* the gas-phase protolysis Cu(iPr-amd) + CH3CH(CH3)OH → Cu(CH3CH(CH3)O) + HiPr-amd, HiPr-amd: N,N'-diisopropylacetamidine, iPr-amd: N,N'-diisopropylacetamidinate: collision-limit rate theory on PW6B95-D3(BJ)//ωB97X-D3(BJ) (remark: the same calculation in ωB97M-V missed its lab check on rates; no saddle was found, and the real rate may be far lower; the pair may be trapped as a complex) log10 of an upper bound on the high-pressure-limit rate coefficient in cm³ molecule⁻¹ s⁻¹ at 100 °C -16.2, log10 of an upper bound on the high-pressure-limit rate coefficient in cm³ molecule⁻¹ s⁻¹ at 200 °C -14.7, log10 of an upper bound on the high-pressure-limit rate coefficient in cm³ molecule⁻¹ s⁻¹ at 300 °C -13.7, log10 of an upper bound on the high-pressure-limit rate coefficient in cm³ molecule⁻¹ s⁻¹ at 400 °C -13.0
* reaction of CoCl<sub>2</sub> with CH<sub>3</sub>OH to form Co(CH<sub>3</sub>O)Cl and HCl in the gas phase: collision-limit rate theory on r²SCAN-D4//ωB97X-D3(BJ) (remark: the same calculation in ωB97M-V missed its lab check on rates; no saddle was found, and the real rate may be far lower) log10 of an upper bound on the high-pressure-limit rate coefficient in cm³ molecule⁻¹ s⁻¹ at 100 °C -15.3, log10 of an upper bound on the high-pressure-limit rate coefficient in cm³ molecule⁻¹ s⁻¹ at 200 °C -13.8, log10 of an upper bound on the high-pressure-limit rate coefficient in cm³ molecule⁻¹ s⁻¹ at 300 °C -12.9, log10 of an upper bound on the high-pressure-limit rate coefficient in cm³ molecule⁻¹ s⁻¹ at 400 °C -12.2
* protolytic cleavage of a ligand from RhCl₃ by CH₃CH(CH₃)OH yielding Rh(CH₃CH(CH₃)O)Cl₂ and HCl in the gas phase: collision-limit rate theory on CCSD(T)//ωB97X-D3(BJ) (remark: the same calculation in ωB97M-V missed its lab check on rates; no saddle was found, and the real rate may be far lower; a ground state's spin is unsure) log10 of an upper bound on the high-pressure-limit rate coefficient in cm³ molecule⁻¹ s⁻¹ at 100 °C -10.3, log10 of an upper bound on the high-pressure-limit rate coefficient in cm³ molecule⁻¹ s⁻¹ at 200 °C -10.5, log10 of an upper bound on the high-pressure-limit rate coefficient in cm³ molecule⁻¹ s⁻¹ at 300 °C -10.6, log10 of an upper bound on the high-pressure-limit rate coefficient in cm³ molecule⁻¹ s⁻¹ at 400 °C -10.7
* reaction of HfF<sub>4</sub> with CH<sub>3</sub>SH to form Hf(CH<sub>3</sub>S)F<sub>3</sub> and HF in the gas phase: collision-limit rate theory on r²SCAN-D4//ωB97X-D3(BJ) (remark: the same calculation in ωB97M-V missed its lab check on rates; no saddle was found, and the real rate may be far lower) log10 of an upper bound on the high-pressure-limit rate coefficient in cm³ molecule⁻¹ s⁻¹ at 100 °C -23.0, log10 of an upper bound on the high-pressure-limit rate coefficient in cm³ molecule⁻¹ s⁻¹ at 200 °C -20.2, log10 of an upper bound on the high-pressure-limit rate coefficient in cm³ molecule⁻¹ s⁻¹ at 300 °C -18.3, log10 of an upper bound on the high-pressure-limit rate coefficient in cm³ molecule⁻¹ s⁻¹ at 400 °C -17.0
* gas-phase protolysis Co(acac)2 + (CH3)2NNH2 → Co(CH3N(CH3)NH)(acac) + Hacac, Hacac: acetylacetone (enol), acac: acetylacetonate: collision-limit rate theory on PW6B95-D3(BJ)//ωB97X-D3(BJ) (remark: the same calculation in ωB97M-V missed its lab check on rates; no saddle was found, and the real rate may be far lower; a ground state's spin is unsure) log10 of an upper bound on the high-pressure-limit rate coefficient in cm³ molecule⁻¹ s⁻¹ at 100 °C -26.6, log10 of an upper bound on the high-pressure-limit rate coefficient in cm³ molecule⁻¹ s⁻¹ at 200 °C -22.7, log10 of an upper bound on the high-pressure-limit rate coefficient in cm³ molecule⁻¹ s⁻¹ at 300 °C -20.1, log10 of an upper bound on the high-pressure-limit rate coefficient in cm³ molecule⁻¹ s⁻¹ at 400 °C -18.2
* HfF<sub>4</sub> + Ga(CH<sub>3</sub>)<sub>3</sub> → Hf(CH<sub>3</sub>)F<sub>3</sub> + Ga(CH<sub>3</sub>)<sub>2</sub>F (gas-phase ligand exchange): collision-limit rate theory on ωB97M-V//ωB97X-D3(BJ) (remark: not checked against measurements; no saddle was found, and the real rate may be far lower) log10 of an upper bound on the high-pressure-limit rate coefficient in cm³ molecule⁻¹ s⁻¹ at 100 °C -19.8, log10 of an upper bound on the high-pressure-limit rate coefficient in cm³ molecule⁻¹ s⁻¹ at 200 °C -17.3, log10 of an upper bound on the high-pressure-limit rate coefficient in cm³ molecule⁻¹ s⁻¹ at 300 °C -15.7, log10 of an upper bound on the high-pressure-limit rate coefficient in cm³ molecule⁻¹ s⁻¹ at 400 °C -14.5
* TaH<sub>3</sub>I<sub>2</sub> + BH<sub>3</sub> → TaH<sub>4</sub>I + BH<sub>2</sub>I (gas-phase ligand exchange): collision-limit rate theory on r²SCAN-D4//ωB97X-D3(BJ) (remark: not checked against measurements; no saddle was found, and the real rate may be far lower; the pair may be trapped as a complex) log10 of an upper bound on the high-pressure-limit rate coefficient in cm³ molecule⁻¹ s⁻¹ at 100 °C -25.5, log10 of an upper bound on the high-pressure-limit rate coefficient in cm³ molecule⁻¹ s⁻¹ at 200 °C -21.9, log10 of an upper bound on the high-pressure-limit rate coefficient in cm³ molecule⁻¹ s⁻¹ at 300 °C -19.5, log10 of an upper bound on the high-pressure-limit rate coefficient in cm³ molecule⁻¹ s⁻¹ at 400 °C -17.8
* Ti(CH<sub>3</sub>)<sub>3</sub>Br + Al(CH<sub>3</sub>)<sub>3</sub> → Ti(CH<sub>3</sub>)<sub>4</sub> + Al(CH<sub>3</sub>)<sub>2</sub>Br (gas-phase ligand exchange): collision-limit rate theory on PW6B95-D3(BJ)//ωB97X-D3(BJ) (remark: not checked against measurements; no saddle was found, and the real rate may be far lower) log10 of an upper bound on the high-pressure-limit rate coefficient in cm³ molecule⁻¹ s⁻¹ at 100 °C -14.2, log10 of an upper bound on the high-pressure-limit rate coefficient in cm³ molecule⁻¹ s⁻¹ at 200 °C -13.1, log10 of an upper bound on the high-pressure-limit rate coefficient in cm³ molecule⁻¹ s⁻¹ at 300 °C -12.5, log10 of an upper bound on the high-pressure-limit rate coefficient in cm³ molecule⁻¹ s⁻¹ at 400 °C -12.0
* gas-phase oxidative addition Ru(acac)2(CO) + SiH2Cl2 → RuH(SiHCl2)(acac)2(CO), acac: acetylacetonate: collision-limit rate theory on PW6B95-D3(BJ)//ωB97X-D3(BJ) (remark: the same calculation in ωB97M-V missed its lab check on rates; no saddle was found, and the real rate may be far lower; may be far slower at low pressure; a second search found a slower path, over a saddle; the bond is only partly broken in the product) log10 of an upper bound on the high-pressure-limit rate coefficient in cm³ molecule⁻¹ s⁻¹ at 100 °C -9.6, log10 of an upper bound on the high-pressure-limit rate coefficient in cm³ molecule⁻¹ s⁻¹ at 200 °C -9.5, log10 of an upper bound on the high-pressure-limit rate coefficient in cm³ molecule⁻¹ s⁻¹ at 300 °C -9.5, log10 of an upper bound on the high-pressure-limit rate coefficient in cm³ molecule⁻¹ s⁻¹ at 400 °C -9.7
* the gas-phase protolysis Nb(CH3O)5 + HCOOH → Nb(CH3O)4(HCOO) + CH3OH: collision theory for hard spheres 5 Å across (remark: not checked against measurements; no saddle was found, and the real rate may be far lower) log10 of an upper bound on the high-pressure-limit rate coefficient in cm³ molecule⁻¹ s⁻¹ at 100 °C -9.5, log10 of an upper bound on the high-pressure-limit rate coefficient in cm³ molecule⁻¹ s⁻¹ at 200 °C -9.4, log10 of an upper bound on the high-pressure-limit rate coefficient in cm³ molecule⁻¹ s⁻¹ at 300 °C -9.4, log10 of an upper bound on the high-pressure-limit rate coefficient in cm³ molecule⁻¹ s⁻¹ at 400 °C -9.3
* gas-phase formation of InClF₂ and HCl from InCl₂F and HF by protonolysis: collision-limit rate theory on r²SCAN-D4//ωB97X-D3(BJ) (remark: the same calculation in ωB97M-V missed its lab check on rates; no saddle was found, and the real rate may be far lower) log10 of an upper bound on the high-pressure-limit rate coefficient in cm³ molecule⁻¹ s⁻¹ at 100 °C -16.6, log10 of an upper bound on the high-pressure-limit rate coefficient in cm³ molecule⁻¹ s⁻¹ at 200 °C -15.0, log10 of an upper bound on the high-pressure-limit rate coefficient in cm³ molecule⁻¹ s⁻¹ at 300 °C -13.9, log10 of an upper bound on the high-pressure-limit rate coefficient in cm³ molecule⁻¹ s⁻¹ at 400 °C -13.2
* reaction of TiHI<sub>3</sub> with H<sub>2</sub> to form TiH<sub>2</sub>I<sub>2</sub> and HI in the gas phase: collision-limit rate theory on r²SCAN-D4//ωB97X-D3(BJ) (remark: the same calculation in ωB97M-V missed its lab check on rates; no saddle was found, and the real rate may be far lower; the pair may lose H2 instead) log10 of an upper bound on the high-pressure-limit rate coefficient in cm³ molecule⁻¹ s⁻¹ at 100 °C -34.5, log10 of an upper bound on the high-pressure-limit rate coefficient in cm³ molecule⁻¹ s⁻¹ at 200 °C -28.7, log10 of an upper bound on the high-pressure-limit rate coefficient in cm³ molecule⁻¹ s⁻¹ at 300 °C -25.0, log10 of an upper bound on the high-pressure-limit rate coefficient in cm³ molecule⁻¹ s⁻¹ at 400 °C -22.3
* protonolysis channel of the gas-phase InF<sub>3</sub> + (CH<sub>3</sub>)<sub>3</sub>CNH<sub>2</sub> reaction leading to In((CH<sub>3</sub>)<sub>3</sub>CNH)F<sub>2</sub> + HF: collision-limit rate theory on ωB97M-V//ωB97X-D3(BJ) (remark: this method missed its lab check on rates; no saddle was found, and the real rate may be far lower; the pair may be trapped as a complex) log10 of an upper bound on the high-pressure-limit rate coefficient in cm³ molecule⁻¹ s⁻¹ at 100 °C -12.7, log10 of an upper bound on the high-pressure-limit rate coefficient in cm³ molecule⁻¹ s⁻¹ at 200 °C -12.2, log10 of an upper bound on the high-pressure-limit rate coefficient in cm³ molecule⁻¹ s⁻¹ at 300 °C -11.9, log10 of an upper bound on the high-pressure-limit rate coefficient in cm³ molecule⁻¹ s⁻¹ at 400 °C -11.6
* the gas-phase abstraction Pt(CH3)3Cp + F → Pt(CH2)(CH3)2Cp + HF: collision theory for hard spheres 5 Å across (remark: not checked against measurements; no saddle was found, and the real rate may be far lower) log10 of an upper bound on the high-pressure-limit rate coefficient in cm³ molecule⁻¹ s⁻¹ at 100 °C -9.3, log10 of an upper bound on the high-pressure-limit rate coefficient in cm³ molecule⁻¹ s⁻¹ at 200 °C -9.2, log10 of an upper bound on the high-pressure-limit rate coefficient in cm³ molecule⁻¹ s⁻¹ at 300 °C -9.2, log10 of an upper bound on the high-pressure-limit rate coefficient in cm³ molecule⁻¹ s⁻¹ at 400 °C -9.2
* the gas-phase ligand exchange ZrH2Cl2 + AlH3 → ZrH3Cl + AlH2Cl: collision-limit rate theory on PBE0-D3(BJ)//ωB97X-D3(BJ) (remark: not checked against measurements; no saddle was found, and the real rate may be far lower; the pair may be trapped as a complex) log10 of an upper bound on the high-pressure-limit rate coefficient in cm³ molecule⁻¹ s⁻¹ at 100 °C -17.0, log10 of an upper bound on the high-pressure-limit rate coefficient in cm³ molecule⁻¹ s⁻¹ at 200 °C -15.2, log10 of an upper bound on the high-pressure-limit rate coefficient in cm³ molecule⁻¹ s⁻¹ at 300 °C -14.0, log10 of an upper bound on the high-pressure-limit rate coefficient in cm³ molecule⁻¹ s⁻¹ at 400 °C -13.2
* the gas-phase ligand exchange HfH3I + SiH4 → HfH4 + SiH3I: collision-limit rate theory on PBE0-D3(BJ)//ωB97X-D3(BJ) (remark: not checked against measurements; no saddle was found, and the real rate may be far lower) log10 of an upper bound on the high-pressure-limit rate coefficient in cm³ molecule⁻¹ s⁻¹ at 100 °C -27.3, log10 of an upper bound on the high-pressure-limit rate coefficient in cm³ molecule⁻¹ s⁻¹ at 200 °C -23.5, log10 of an upper bound on the high-pressure-limit rate coefficient in cm³ molecule⁻¹ s⁻¹ at 300 °C -21.1, log10 of an upper bound on the high-pressure-limit rate coefficient in cm³ molecule⁻¹ s⁻¹ at 400 °C -19.3
* SnCl<sub>2</sub> + AlH(CH<sub>3</sub>)<sub>2</sub> → SnHCl + Al(CH<sub>3</sub>)<sub>2</sub>Cl (gas-phase ligand exchange): collision theory for hard spheres 5 Å across (remark: not checked against measurements; no saddle was found, and the real rate may be far lower) log10 of an upper bound on the high-pressure-limit rate coefficient in cm³ molecule⁻¹ s⁻¹ at 100 °C -9.5, log10 of an upper bound on the high-pressure-limit rate coefficient in cm³ molecule⁻¹ s⁻¹ at 200 °C -9.4, log10 of an upper bound on the high-pressure-limit rate coefficient in cm³ molecule⁻¹ s⁻¹ at 300 °C -9.4, log10 of an upper bound on the high-pressure-limit rate coefficient in cm³ molecule⁻¹ s⁻¹ at 400 °C -9.4